LaYNi2Si2 (P-3m1, no. 164) by DFT-r2SCAN => shear modulus 39.2 GPa, Young's modulus 104 GPa, Poisson ratio 0.33, density 5.76 g/cm³, hydrostatic bulk modulus 102 GPa, universal anisotropy index 0.17
Zr2Nb3W (R-3m, no. 166) by DFT-r2SCAN => shear modulus 39.4 GPa, Young's modulus 109 GPa, Poisson ratio 0.39, density 9.06 g/cm³, hydrostatic bulk modulus 160 GPa, universal anisotropy index 0.13
V3Cr2Fe (P4/mmm, no. 123) by DFT-r2SCAN => shear modulus 86.4 GPa, Young's modulus 213 GPa, Poisson ratio 0.23, density 6.83 g/cm³, hydrostatic bulk modulus 133 GPa, universal anisotropy index 0.46
TaNbFe4 (F-43m) by DFT-r2SCAN => shear modulus 96.0 GPa, Young's modulus 246 GPa, Poisson ratio 0.28, density 10.2 g/cm³, hydrostatic bulk modulus 189 GPa, universal anisotropy index 0.15
ordered Hg0.5Cd0.5Te (I-42d, no. 122) by r2SCAN+rVV10 => shear modulus 13.5 GPa, Young's modulus 36.5 GPa, Poisson ratio 0.36, density 6.81 g/cm³, hydrostatic bulk modulus 42.9 GPa, universal anisotropy index 1.2
Ca2Pt2In (C2/c, no. 15) by DFT-r2SCAN => shear modulus 31.7 GPa, Young's modulus 83.5 GPa, Poisson ratio 0.32, density 8.58 g/cm³, hydrostatic bulk modulus 76.1 GPa, universal anisotropy index 0.24
AuTeO4 (C2/m, no. 12) by DFT-r2SCAN => shear modulus 65.9 GPa, Young's modulus 165 GPa, Poisson ratio 0.25, density 8.36 g/cm³, hydrostatic bulk modulus 105 GPa, universal anisotropy index 3.9
Y3Ni8In (R3m, no. 160) by DFT-r2SCAN => shear modulus 51.5 GPa, Young's modulus 137 GPa, Poisson ratio 0.33, density 8.03 g/cm³, hydrostatic bulk modulus 135 GPa, universal anisotropy index 0.30
FeAsO4 (P3121) by r2SCAN+U => shear modulus 14.9 GPa, Young's modulus 37.4 GPa, Poisson ratio 0.25, density 3.66 g/cm³, hydrostatic bulk modulus 24.3 GPa, universal anisotropy index 0.68; vs measured: FeAsO4 (monoclinic, P21/c): density 4.32 g/cm³ (single crystal, specific gravity)
KYb(BH4)4 (C2/c, no. 15) by DFT-r2SCAN => shear modulus 3.4 GPa, Young's modulus 8.6 GPa, Poisson ratio 0.26, density 1.82 g/cm³, hydrostatic bulk modulus 5.9 GPa, universal anisotropy index 0.95
Mg3RhPd2Ga3 (P-62m, no. 189) by DFT-r2SCAN => shear modulus 37.8 GPa, Young's modulus 101 GPa, Poisson ratio 0.33, density 6.88 g/cm³, hydrostatic bulk modulus 96.0 GPa, universal anisotropy index 0.89
Mo3C2 (R-3c) by DFT-r2SCAN => shear modulus 105 GPa, Young's modulus 283 GPa, Poisson ratio 0.35, density 8.86 g/cm³, hydrostatic bulk modulus 311 GPa, universal anisotropy index 0.57
Sc4Pt2Al (R-3m, no. 166) by DFT-r2SCAN => shear modulus 39.3 GPa, Young's modulus 105 GPa, Poisson ratio 0.34, density 7.13 g/cm³, hydrostatic bulk modulus 108 GPa, universal anisotropy index 0.39
Pd9CuSb2 (P4/mmm, no. 123) by DFT-r2SCAN => shear modulus 47.0 GPa, Young's modulus 129 GPa, Poisson ratio 0.37, density 11.3 g/cm³, hydrostatic bulk modulus 166 GPa, universal anisotropy index 0.92
Y4SiS3 (Pm-3m, no. 221) by DFT-r2SCAN => shear modulus 59.2 GPa, Young's modulus 146 GPa, Poisson ratio 0.23, density 4.50 g/cm³, hydrostatic bulk modulus 89.4 GPa, universal anisotropy index 0.77
Sc2FeSnSi (C2/m, no. 12) by DFT-r2SCAN => shear modulus 56.5 GPa, Young's modulus 141 GPa, Poisson ratio 0.25, density 5.22 g/cm³, hydrostatic bulk modulus 93.0 GPa, universal anisotropy index 0.07
MgAgAl3 (P21/m, no. 11) by DFT-r2SCAN => shear modulus 33.1 GPa, Young's modulus 86.2 GPa, Poisson ratio 0.30, density 3.94 g/cm³, hydrostatic bulk modulus 71.9 GPa, universal anisotropy index 0.39
ScO (R-3m) by DFT-r2SCAN => shear modulus 63.9 GPa, Young's modulus 166 GPa, Poisson ratio 0.30, density 3.56 g/cm³, hydrostatic bulk modulus 135 GPa, universal anisotropy index 0.36
ZnGa3ON3 (P1, no. 1) by DFT-r2SCAN => shear modulus 84.3 GPa, Young's modulus 217 GPa, Poisson ratio 0.29, density 5.95 g/cm³, hydrostatic bulk modulus 168 GPa, universal anisotropy index 0.12
NiCu5Au4 (P4/mmm) by DFT-r2SCAN => shear modulus 37.7 GPa, Young's modulus 105 GPa, Poisson ratio 0.39, density 14 g/cm³, hydrostatic bulk modulus 164 GPa, universal anisotropy index 3.5
Sc3IrGa3Si2 (P-62m, no. 189) by DFT-r2SCAN => shear modulus 78.9 GPa, Young's modulus 194 GPa, Poisson ratio 0.23, density 6.47 g/cm³, hydrostatic bulk modulus 119 GPa, universal anisotropy index 0.17
Pd5Ge (C2/m, no. 12) by DFT-r2SCAN => shear modulus 46.6 GPa, Young's modulus 128 GPa, Poisson ratio 0.37, density 11.2 g/cm³, hydrostatic bulk modulus 170 GPa, universal anisotropy index 0.91
zinc phosphorus triselenide (C2/m, no. 12) by r2SCAN+rVV10 => shear modulus 17.9 GPa, Young's modulus 45.4 GPa, Poisson ratio 0.26, density 4.82 g/cm³, hydrostatic bulk modulus 25.7 GPa, universal anisotropy index 4.8
Sc4NiPt2 (R-3m) by DFT-r2SCAN => shear modulus 45.5 GPa, Young's modulus 121 GPa, Poisson ratio 0.33, density 7.86 g/cm³, hydrostatic bulk modulus 116 GPa, universal anisotropy index 0.27
Mg8RuIr2 (Immm) by DFT-r2SCAN => shear modulus 39.0 GPa, Young's modulus 102 GPa, Poisson ratio 0.30, density 5.89 g/cm³, hydrostatic bulk modulus 85.5 GPa, universal anisotropy index 0.42
Mg2Ni6B (Fm-3m, no. 225) by DFT-r2SCAN => shear modulus 64.8 GPa, Young's modulus 172 GPa, Poisson ratio 0.33, density 6.79 g/cm³, hydrostatic bulk modulus 166 GPa, universal anisotropy index 0.18
BaAg2GeTe4 (I222, no. 23) by r2SCAN+rVV10 => shear modulus 12.5 GPa, Young's modulus 32.9 GPa, Poisson ratio 0.32, density 6.08 g/cm³, hydrostatic bulk modulus 27.0 GPa, universal anisotropy index 1.0
AgCd2AlTe4 (I-42m, no. 121) by r2SCAN+rVV10 => shear modulus 15.0 GPa, Young's modulus 40.6 GPa, Poisson ratio 0.35, density 5.58 g/cm³, hydrostatic bulk modulus 45.8 GPa, universal anisotropy index 0.88
CaCoZn (Cm) by DFT-r2SCAN => shear modulus 31.7 GPa, Young's modulus 81.1 GPa, Poisson ratio 0.28, density 4.84 g/cm³, hydrostatic bulk modulus 59.1 GPa, universal anisotropy index 1.0
Mg2MnTe3 (Cc, no. 9) by r2SCAN+rVV10 => shear modulus 12.6 GPa, Young's modulus 34.3 GPa, Poisson ratio 0.36, density 4.13 g/cm³, hydrostatic bulk modulus 40.0 GPa, universal anisotropy index 0.92
HfTiCoIn (P4mm, no. 99) by DFT-r2SCAN => shear modulus 50.3 GPa, Young's modulus 133 GPa, Poisson ratio 0.32, density 9.51 g/cm³, hydrostatic bulk modulus 123 GPa, universal anisotropy index 1.3
CoZn4 (I4/m, no. 87) by DFT-r2SCAN => shear modulus 52.6 GPa, Young's modulus 138 GPa, Poisson ratio 0.31, density 8.21 g/cm³, hydrostatic bulk modulus 121 GPa, universal anisotropy index 3.3